Simulation summary

SG4 predicts that tetragonal rubidium aluminum telluride RbAlTe2 (I4/mcm, no. 140) has a static k value of 9.
DFT (PBEsol) predicts that rhombohedral zinc indium gallium oxide Zn2In3GaO8 (R-3m, no. 166) has a static k value of 12.
r2SCAN meta-GGA gives monoclinic Y2C3N6 (C2/m, no. 12) (-2.4% biaxial strain in the (001) plane) a static k value of 10.
DFT (PBEsol) gives tetragonal lithium strontium nitride Li4SrN2 (I41/amd, no. 141) (remark: doubtful) a static k value of 13.
r²SCAN+D4 predicts that hexagonal RbH (rubidium hydride) (P63/mmc, no. 194) has a static k value of 7.
DFT (PBEsol) gives rhombohedral strontium silver lead chloride SrAg2PbCl6 (R-3, no. 148) (at 4.5 GPa) a static k value of 10.
r2SCAN meta-GGA gives tetragonal ordered Sn0.5Ge0.5O2 (I41md, no. 109) a static k value of 15.
Experiment gives ZnSe (F-43m) at ambient pressure a static permittivity of 9.2 (300 K). DFT-LDA gives zinc blende ZnSe (at 0.5 GPa) (remark: doubtful) a static k value of 10.
r2SCAN meta-GGA predicts that tetragonal ordered Ba0.25Ca0.75Se (P4/mmm, no. 123) (at 6 GPa) has a static k value of 12.
r²SCAN+D3(BJ)-ATM gives tetragonal aluminum hafnium tantalum oxide AlHfTaO6 (P42nm, no. 102) (on the lattice of ScHfTaO6) a static k value of 48.
r2SCAN meta-GGA gives triclinic GaPS3Se (P1, no. 1) a static k value of 8.
DFT (PBEsol) gives trigonal cesium silver rhodium chloride Cs2AgRhCl6 (P-3m1, no. 164) a static k value of 7.
DFT (PBEsol) gives tetragonal zirconium titanium platinum silicide ZrTiPt2Si2 (P-4m2, no. 115) (-2.4% biaxial strain in the (100) plane) (remark: doubtful) a static k value of 22.
DFT (PBEsol) predicts that monoclinic ZnCaBaCs2Se4 (Cm, no. 8) has a static k value of 13.
DFT (PBEsol) predicts that rhombohedral InGaZnO4 (IGZO) (R3m, no. 160) (remark: doubtful) has a static k value of 12.
r2SCAN meta-GGA gives monoclinic ordered AlSb0.4As0.6 (Cm, no. 8) a static k value of 11.